DFT results

formula; case; theory; remark; result
Al,Sc-codoped t-ZrO2 (P42/nmc) with 3.12% Al and 3.12% Sc on the cation sublattice and 1.56% of O sites vacant for charge compensation; fully relaxed, single Zr30AlScO63 SQS; GGA-PBEsol; the same calculation in r2SCAN+rVV10 missed its lab check; "average low-frequency dielectric constant at constant strain 47.5; smallest principal component of the clamped static dielectric tensor 21.6; intermediate principal value of the clamped static dielectric tensor 55.0; highest principal static relative permittivity at constant strain 65.7"
polar orthorhombic (Pca21) Hf0.5Zr0.5O2 with La on 6.25% of the cation sites and compensating vacancies on 1.56% of the O sites; (111) growth plane, +3% biaxial strain, disorder represented by a single quasi-random Hf15Zr15La2O63 supercell; GGA-PBEsol; not checked against measurements; "average low-frequency dielectric constant at constant strain 35.4; film k value (static, out-of-plane, fixed strain) 34.7; ε∞ (mean) 5.25; static k value along the long a-axis at fixed strain 24.4; ε22(0), electronic plus ionic, at fixed strain 34.9; static relative permittivity εr along the polar c-axis at constant strain 47.0"
m-HfO2 (space group P21/c) with substitutional Gd at 6.25% of cation sites and F at 3.12% of anion sites; fully relaxed, single Hf30Gd2O62F2 SQS; LDA; -; "average low-frequency dielectric constant at constant strain 17.2; smallest principal component of the clamped static dielectric tensor 14.4; intermediate principal value of the clamped static dielectric tensor 17.8; highest principal static relative permittivity at constant strain 19.5"
CaTiO3-based perovskite alloy with 1 Y on the Ti sublattice and 1 F on the O sublattice per 8 formula units; minimum-energy configuration among those sampled, fully optimized, P1 symmetry, a ≤ b ≤ c in pseudocubic notation, monodomain, clamped-cell response at 0 K; GGA-PBEsol; "the same calculation in r2SCAN+rVV10 missed its lab check; the cell is polar, so this may be a frozen ferroelectric's response; r2SCAN+rVV10 overestimates undoped CaTiO3's permittivity"; "Tr(ε_static)/3 80.8; a-axis static dielectric constant 86.4; static permittivity in the b direction 77.1; static εr along c 78.9"
ZrO2 in the tetragonal P42/nmc structure with Sr replacing 6.25% of the cations, charge-balanced by vacancies on 3.12% of the O sites; fully relaxed, single Zr30Sr2O62 SQS; HSE; "the same calculation in r2SCAN+rVV10 missed its lab check; functionals disagree widely"; "average low-frequency dielectric constant at constant strain 83.0; smallest principal component of the clamped static dielectric tensor 25.0; intermediate principal value of the clamped static dielectric tensor 53.7; highest principal static relative permittivity at constant strain 170.2"
polar orthorhombic (Pca21) Hf0.5Zr0.5O2 with Ga on 12.5% of the cation sites and compensating vacancies on 3.12% of the O sites; (001) growth plane, -2% biaxial strain, disorder represented by a single quasi-random Hf14Zr14Ga4O62 supercell; r²SCAN+rVV10; not checked against measurements; "average low-frequency dielectric constant at constant strain 22.8; film k value (static, out-of-plane, fixed strain) 27.2; ε∞ (mean) 4.76; static k value along the long a-axis at fixed strain 19.3; ε22(0), electronic plus ionic, at fixed strain 22.0; static relative permittivity εr along the polar c-axis at constant strain 27.2"
tetragonal (P42/nmc) ZrO2 with Ba on 3.12% of the cation sites and compensating vacancies on 1.56% of the O sites; clamped to the polar phase's (001) plane at +1% biaxial strain, in its own lowest orientation, one quasi-random Zr31BaO63 cell; r²SCAN+rVV10; "this method missed its lab check; the tetragonal cell is distorted, and is tetragonal only on average; linear only in small fields"; "average low-frequency dielectric constant at constant strain 48.9; out-of-plane static dielectric constant (constant strain, c axis in plane) 46.0; smallest principal component of the clamped static dielectric tensor 20.3; intermediate principal value of the clamped static dielectric tensor 44.3; highest principal static relative permittivity at constant strain 82.1"
monoclinic P21/c Hf0.5Zr0.5O2 co-doped with Y (12.5%) and W (6.25%) on the cation sublattice; fully relaxed, single Hf13Zr13Y4W2O64 SQS; r²SCAN; -; "average low-frequency dielectric constant at constant strain 20.2; smallest principal component of the clamped static dielectric tensor 16.0; intermediate principal value of the clamped static dielectric tensor 21.2; highest principal static relative permittivity at constant strain 23.2"
polar orthorhombic (Pca21) HfO2 with Al on 6.25% of the cation sites and Ta on 6.25% of the cation sites; fully relaxed, single Hf28Al2Ta2O64 SQS; HSE; -; "average low-frequency dielectric constant at constant strain 22.3; static k value along the long a-axis at fixed strain 18.6; ε22(0), electronic plus ionic, at fixed strain 24.3; static relative permittivity εr along the polar c-axis at constant strain 24.0"
coherent rutile TiO2/ZrO2 multilayer with periodic (100) stacking; 2 and 2 cation planes in turn, stress-free, space group Pc, the ideal rutile cell's axes, single domain at 0 K and fixed strain; GGA-PBEsol; "the same calculation in r2SCAN+rVV10 missed its lab check; the cell is polar, so this may be a frozen ferroelectric's response; undoped rutile TiO2 comes out much too soft"; "Tr(ε_static)/3 42.9; out-of-plane static dielectric constant 45.1; a-axis static dielectric constant 45.1; static permittivity in the b direction 48.9; static εr along c 34.8"
monoclinic (P21/c) HfO2 with Gd on 6.25% of the cation sites, Ce on 3.12% of the cation sites and compensating vacancies on 1.56% of the O sites; stress-free, one quasi-random Hf29Gd2CeO63 cell; HSE; -; "average low-frequency dielectric constant at constant strain 17.8; smallest principal component of the clamped static dielectric tensor 15.4; intermediate principal value of the clamped static dielectric tensor 18.4; highest principal static relative permittivity at constant strain 19.7"
anatase TiO2:Y,Ta (1 Y and 1 Ta at Ti sites, 16-formula-unit cell); lowest-energy config. found, stress = 0, SG P1, ideal anatase axes, a ≤ b, single domain, const. strain, T = 0 K; LDA; "the same calculation in r2SCAN+rVV10 missed its lab check; a very soft mode makes the permittivity uncertain along one axis; the cell is polar, so this may be a frozen ferroelectric's response"; "Tr(ε_static)/3 61.5; a-axis static dielectric constant 109; static permittivity in the b direction 49.6; static εr along c 25.4"
tetragonal (P42/nmc) Hf0.5Zr0.5O2 with uncompensated vacancies on 1.56% of the O sites; clamped to the polar phase's (111) plane at -2% biaxial strain, in its own lowest orientation, one quasi-random Hf16Zr16O63 cell; r²SCAN; "the same calculation in r2SCAN+rVV10 missed its lab check; the tetragonal cell is distorted, and is tetragonal only on average"; "average low-frequency dielectric constant at constant strain 23.6; static relative permittivity perpendicular to the film plane, strain held fixed, 4-fold axis inclined about 55° to the normal 19.4; smallest principal component of the clamped static dielectric tensor 16.3; intermediate principal value of the clamped static dielectric tensor 22.7; highest principal static relative permittivity at constant strain 31.8"
SrTiO3 (perovskite); (111) layer, -1% equibiaxial strain, P-1 monodomain, pc axes a ≤ b ≤ c, constant-strain conditions at 0 K; LDA; "the same calculation in r2SCAN+rVV10 missed its lab check; functionals disagree over twofold along one direction; functionals disagree on whether it's polar; the soft mode is very sensitive to the pseudopotentials; omits the quantum motion that keeps real SrTiO3 non-polar"; "Tr(ε_static)/3 302; out-of-plane ε(0) 323; a-axis static dielectric constant 323; static permittivity in the b direction 321; static εr along c 263"
polar orthorhombic (Pca21) HfO2 with Dy on 12.5% of the cation sites and compensating vacancies on 3.12% of the O sites; fully relaxed, single Hf28Dy4O62 SQS; HSE; -; "average low-frequency dielectric constant at constant strain 21.7; static k value along the long a-axis at fixed strain 18.8; ε22(0), electronic plus ionic, at fixed strain 22.0; static relative permittivity εr along the polar c-axis at constant strain 24.4"
charge-compensated La/Ga co-doped polar orthorhombic ZrO2 (Pca2_1) with La on 3.12% and Ga on 3.12% of cation sites and vacancies on 1.56% of O sites; fully relaxed, single Zr30LaGaO63 SQS; r²SCAN; -; "average low-frequency dielectric constant at constant strain 26.1; static k value along the long a-axis at fixed strain 23.0; ε22(0), electronic plus ionic, at fixed strain 27.0; static relative permittivity εr along the polar c-axis at constant strain 28.4"